Calculated properties

compound; system; functional; remark; core-level C 1s binding-energy shift (relative to C bonded to 3 C and Pt in gaseous Pt(MeCp)Me3) [eV]
InGaZnO4 (amorphous, 6.9 surface OH per nm²); C atom (bonded to 3 C) of intact adsorbed Pt(MeCp)Me3, θ = 0.86 nm⁻²; HSE06 ΔSCF on r²SCAN+rVV10 geometries; "not checked against measurements; one small patch, and a learned potential made the glass; the surface is metastable, as it has a lower form; partly dissociated, with a bond stretched by over 18%; a bond of the surface opens"; -1.65